Simulation summary

Task: estimate the WC result for tetragonal La2Sb(100) (I4/mmm, #139) (6.9 Å thick film).
Answer: WF 2.16 eV

Q: What does DFT-HSE06 give for neutral Al(As) (site 7 of 7) in monoclinic In3Al5PAs7 (Pm, #6) (simulation box of 32 atoms)?
A: The calculated largest energy gap near the Fermi level is 0.643 eV and the calculated electronic gap between occupied and empty levels is 0.000 eV.

Task: estimate the HSE12s result for Ni(Rh) in tetragonal Nb6WRh (I4/mmm, #139) (1 out of 4).
Answer: mean density of states in a window of roughly ±0.4 eV centred on E_F 0.640 states/eV per atom

Q: What does r²SCAN-L give for neutral V(Sc) (site 1 of 4) in tetragonal Sc9HfAl2 (P4/mmm, #123) (24-atom cell, chemical potentials of the pure elements) (remark: doubtful: it includes the strain energy of another functional's geometry)?
A: The E_form is 2.61 eV.

Q: What does vdW-DF2 give for cubic Pd6BBi2(111) (Fm-3m, #225) (9.6 Å thick film) (remark: doubtful)?
A: The mean density of states in a window of roughly ±0.2 eV centred on E_F is 0.518 states/eV per atom.

Task: estimate the DFT-PBEsol result for tetragonal La2Ir2Pt2P3 (I-4m2, #119).
Answer: formation enthalpy -1.18 eV per atom

Q: What does rev-vdW-DF2 give for rhombohedral Ga4BAs4Sb(11-20) (R3m, #160) (7.9 Å thick film) (remark: doubtful: it includes the strain energy of another functional's geometry)?
A: The surface energy σ is 0.45 J m⁻².

Task: estimate the DFT-r2SCAN result for orthorhombic RuPd5Pt3 (Imm2, #44).
Answer: ρ 15.08 g/cm³